[LDA] ScInAlN3 in C2/m, no. 12, -1.2% biaxial strain in the (100) plane: lattice constant a = 13.52 Å, lattice constant b = 3.105 Å, lattice constant c = 6.133 Å, density = 6.048 g/cm³, mean distance to the nearest neighbour = 2.104 Å, shortest distance from N to its first shell of neighbours = 2.036 Å
[WC] FePb2TaO6 in Fm-3m, no. 225, -2% biaxial strain in the (111) plane (remark: doubtful): net moment = 0.5 μB/atom
[PBE+D3(BJ)] CaFCl in P63/mmc, +1% biaxial strain in the (11-20) plane: energy relative to the unstrained cell = 0.813 meV/atom, mean in-plane stress, positive in tension = 0.676 GPa
[LDA] ScInN2 in Pm, no. 6 (remark: doubtful: it includes the strain energy of another functional's geometry): energy relative to the P2/m order = -12.39 meV/atom
[PBE] CuZn2InSe4 in I-42m, at 0.5 GPa (remark: doubtful: the gap is so narrow that the bands may be inverted): hole mass (harmonic mean over directions) = 0.087 m_e
[PBE0] Ag3CuCl2Br2 in R-3m, no. 166, at 4 GPa: calculated smallest direct gap = 2.521 eV
[r²SCAN+D3(BJ)] Hf2TiSe6 in P-3m1, no. 164 (remark: doubtful: it includes the strain energy of another functional's geometry): energy of formation = -1.4 eV/atom
[r2SCAN] Se in Pbam, no. 55 (remark: doubtful): density of states within about 0.2 eV of the Fermi level = 0.495 states/eV per atom, mean Fermi velocity = 8.536 10⁵ m/s